We ran r2SCAN+rVV10 on the point defect H<sub>i</sub><sup>×</sup> in Pb<sub>2</sub>KRbI<sub>6</sub> [R3] (30-atom cell, chemical potentials of the pure elements) and found that its ΔE<sub>f</sub> is 2.45 eV.
We ran PBEsol on the point defect V<sub>Rh</sub><sup>×</sup> in Rh<sub>2</sub>ZrHf<sub>3</sub> [P4/mmm] (24-atom cell, chemical potentials of the pure elements) and found that its ΔE<sub>f</sub> is 2.66 eV.
We ran PBEsol on the point defect C<sub>i</sub><sup>×</sup> in Sc<sub>3</sub>O [P6<sub>3</sub>22] (24-site supercell, μ_O at the O-rich limit) and found that its ΔE<sub>f</sub> is -1.32 eV.
We ran PBEsol on the point defect Mo<sub>W</sub><sup>×</sup> (site 2 of 2) in Al<sub>12</sub>MoW<sub>2</sub>Ti [Pmm2] (32-atom cell, chemical potentials of the pure elements) and found that its ΔE<sub>f</sub> is -0.63 eV.
We ran rVV10 on the point defect V<sub>Ge</sub><sup>×</sup> in SnGeBi<sub>2</sub>Te<sub>5</sub> [R3m] (36-atom cell, chemical potentials of the pure elements) and found that its ΔE<sub>f</sub> is 1.49 eV.
We ran r2SCAN+rVV10 on a neutral Zr-on-Ni antisite (6-fold site) in LaZrNi8B2 [P6/mmm] (36-atom cell, from the pure elements) and found that its ΔE<sub>f</sub> is 0.20 eV.
When the point defect V<sub>I</sub><sup>×</sup> (site 3 of 3) in CuI<sub>3</sub> [P-1] (32-site supercell, μ_Cu at the Cu-rich limit) is calculated with r2SCAN, the ΔE<sub>f</sub> is 0.32 eV.
When the point defect V<sub>N</sub><sup>×</sup> (4-fold site) in TaLaN<sub>2</sub>O [Pmc2<sub>1</sub>] (40-atom cell, chemical potentials of the pure elements) is calculated with PET-OMat-S (machine-learned potential), the ΔE<sub>f</sub> is 2.87 eV.
We ran r2SCAN on the point defect Co<sub>Ni</sub><sup>×</sup> (site 3 of 3) in Al<sub>6</sub>Ni<sub>3</sub>Co<sub>2</sub>Ru [I4mm] (24-atom cell, chemical potentials of the pure elements) and found that its ΔE<sub>f</sub> is 0.31 eV.
When the point defect W<sub>Mo</sub><sup>×</sup> in MoW<sub>2</sub>Ge<sub>2</sub>Si<sub>4</sub> [I4mm] (36-atom cell, chemical potentials of the pure elements) is calculated with r2SCAN, the ΔE<sub>f</sub> is 0.57 eV.
When a neutral S vacancy (site 4 of 4) in Mg4Pb4S7Se [C2/m] (32-atom cell, from the pure elements) is calculated with PBEsol, the ΔE<sub>f</sub> is 2.59 eV.
We ran MS-PBEl on a neutral Hg-on-S antisite (site 1 of 5) in CdHg3ZnS5 [Cm] (30-atom cell, from the pure elements) (remark: doubtful: it includes the strain energy of another functional's geometry) and found that its ΔE<sub>f</sub> is 3.66 eV.
We ran PBEsol on a neutral Hg-on-S antisite (site 1 of 2) in HgZn5S4Te2 [R3] (24-atom cell, from the pure elements) and found that its ΔE<sub>f</sub> is 2.79 eV.
We ran LDA on the point defect Ir<sub>Hf</sub><sup>×</sup> (site 1 of 3) in RhIr<sub>5</sub>Hf<sub>6</sub> [P-1] (24-atom cell, chemical potentials of the pure elements) (remark: doubtful: it includes the strain energy of another functional's geometry) and found that its ΔE<sub>f</sub> is 3.29 eV.
When the point defect V<sub>Pd</sub><sup>×</sup> in Zn<sub>2</sub>PdZr<sub>3</sub> [P4/mmm] (24-atom cell, chemical potentials of the pure elements) is calculated with r2SCAN, the ΔE<sub>f</sub> is 2.27 eV.
We ran PBEsol on a neutral Hf-on-Ni antisite (site 2 of 3) in CaHf2Ni9 [R-3m] (36-atom cell, from the pure elements) and found that its ΔE<sub>f</sub> is -0.72 eV.
When the point defect V<sub>Ir</sub><sup>×</sup> (4-fold site) in PtIr<sub>3</sub>Y<sub>2</sub>Si<sub>4</sub> [P-4m2] (30-atom cell, chemical potentials of the pure elements) is calculated with r2SCAN+D3(BJ), the ΔE<sub>f</sub> is 2.28 eV.
We ran r2SCAN on the point defect V<sub>Cu</sub><sup>×</sup> (site 6 of 7) in ZnCu<sub>14</sub>Mn [Amm2] (48-atom cell, chemical potentials of the pure elements) and found that its ΔE<sub>f</sub> is 1.25 eV.
When a neutral I vacancy in K2TeBr4I2 [C2/m] (36-atom cell, from the pure elements) is calculated with r2SCAN, the ΔE<sub>f</sub> is 1.25 eV.
We ran HSE06 on the point defect v<sub>O</sub><sup>×</sup> (3-fold site) in VBaS<sub>2</sub>O<sub>8</sub> [R-3] (36-atom cell, chemical potentials of the pure elements) and found that its ΔE<sub>f</sub> is 3.01 eV.
When the point defect Li<sub>i</sub><sup>×</sup> in CdAg<sub>3</sub>RbC<sub>6</sub>N<sub>6</sub> [P312] (34-atom cell, chemical potentials of the pure elements) is calculated with r2SCAN, the ΔE<sub>f</sub> is -0.19 eV.
We ran r2SCAN+SOC on the point defect V<sub>Ba</sub><sup>×</sup> in Mg<sub>4</sub>SrBa [F-43m] (24-atom cell, chemical potentials of the pure elements) (remark: doubtful) and found that its ΔE<sub>f</sub> is 1.84 eV.
We ran PBEsol on a neutral Cd vacancy (site 1 of 3) in Cd5ZnS3Se3 [R3] (24-atom cell, from the pure elements) (remark: doubtful) and found that its ΔE<sub>f</sub> is 3.24 eV.
We ran LDA on the point defect Al<sub>Ga</sub><sup>×</sup> in Al<sub>3</sub>GaN<sub>3</sub>P [Amm2] (64-atom cell, chemical potentials of the pure elements) (remark: doubtful: it includes the strain energy of another functional's geometry) and found that its ΔE<sub>f</sub> is -1.11 eV.
When the point defect Au<sub>i</sub><sup>×</sup> in Zn<sub>3</sub>AgAu<sub>12</sub> [P4/mmm] (32-atom cell, chemical potentials of the pure elements) is calculated with AM05 (remark: doubtful: it includes the strain energy of another functional's geometry), the ΔE<sub>f</sub> is 2.89 eV.
We ran PBEsol on the point defect V<sub>Rh</sub><sup>×</sup> in In<sub>2</sub>RhIr [P4/mmm] (32-atom cell, chemical potentials of the pure elements) and found that its ΔE<sub>f</sub> is 0.49 eV.
When the point defect V<sub>La</sub><sup>×</sup> in Sn<sub>4</sub>Pt<sub>3</sub>La<sub>2</sub>Mg [P-4m2] (30-atom cell, chemical potentials of the pure elements) is calculated with PBEsol (remark: doubtful), the ΔE<sub>f</sub> is 4.30 eV.
When a neutral Co-on-Al antisite in Hf3RhCoCuAl3 [P-6] (27-atom cell, from the pure elements) is calculated with HSE06 (remark: doubtful: it includes the strain energy of another functional's geometry), the ΔE<sub>f</sub> is -0.28 eV.
We ran LDA on a neutral O vacancy (1-fold site) in SrHfV2O8 [P-3m1] (36-atom cell, from the pure elements) (remark: doubtful: it includes the strain energy of another functional's geometry) and found that its ΔE<sub>f</sub> is 5.21 eV.
When the point defect Te<sub>i</sub><sup>×</sup> in CsTe<sub>4</sub> [P2<sub>1</sub>/c] (40-site supercell, μ_Cs at the Cs-rich limit) is calculated with PET-OMat-S (machine-learned potential), the ΔE<sub>f</sub> is 1.37 eV.
When a neutral Ga vacancy (site 1 of 4) in MgIn2Ga9 [P4/mmm] (24-atom cell, from the pure elements) is calculated with PET-OMAD-S (machine-learned potential), the ΔE<sub>f</sub> is 0.38 eV.
When the point defect Ti<sub>i</sub><sup>×</sup> in TiHf<sub>2</sub>GeO<sub>8</sub> [P2] (36-atom cell, chemical potentials of the pure elements) is calculated with vdW-DF-C09 (remark: doubtful: it includes the strain energy of another functional's geometry), the ΔE<sub>f</sub> is 0.43 eV.